DFT results

Ba2Zr7O16 (R-3); r2SCAN, of the electrons alone, at long wavelengths; birefringence magnitude 0.060; index of refraction 2.144
In2GaAlSiTe4 (P-3m1); r2SCAN+rVV10; V/N 31.5 A^3/atom
Mg3Se4 (P-3m1); r2SCAN+rVV10; G 17 GPa; Young's modulus 47 GPa
antiperovskite Na3HTe; r2SCAN; V/N 21.0 A^3/atom
TiPo2O6 (Aea2); HSE06; static ε_r 57.2
BiAl2S4 (P4/nnc); HSE06; calculated min. direct gap 3.46 eV
MgCuSn (Pnma); r2SCAN+rVV10; crystallographic density D_x 5.94 g/cc; decomposition energy ΔE_d (compound minus competing phases) 52 meV per atom; atomization energy per atom 3.26 eV atom⁻¹; electronic density of states at the Fermi level N(E_F) 0.27 per eV per atom
alpha-HoAlB4; r2SCAN; formation enthalpy -0.56 eV atom⁻¹
LiAl3P2S2 (P-4m2); r2SCAN; V/N 20.1 A^3/atom
PdGeTe (P213); r2SCAN+rVV10; calculated E_g 0.00 eV
Ta2CP (P63/mmc); r2SCAN; crystallographic density D_x 12.48 g/cc; decomposition energy ΔE_d (compound minus competing phases) 22 meV per atom; atomization energy per atom 7.53 eV atom⁻¹; electronic density of states at the Fermi level N(E_F) 0.29 per eV per atom
NiIrSi (013) surface (Pnma), no spin; r2SCAN; surface energy γ 2.09 J m-2
ScAsS (P3m1); r2SCAN; V/N 22.4 A^3/atom
Ti3InN (Cmcm), (010) surface; r2SCAN; surface energy γ 1.85 J m-2
Be4MoO7 (P63mc), temperature: 300; r2SCAN; phonon thermal conductivity along the c axis at 300 K from r2SCAN Boltzmann transport calculations 31.42 W m-1 K-1
MoAs (P-6m2); r2SCAN; V/N 16.1 A^3/atom